Computed values

| Formula | System | Theory | Remark | Lowest optical phonon frequency at q = 0 [cm^-1] |
|---|---|---|---|---|
| Mo2Cl10 in the solid state | molecular crystal, space group P21/c, 4 formula units per primitive cell | rev-vdW-DF2 | the crystal's vibrations may need more k-points; the crystal's electronic state is unsure | 24 |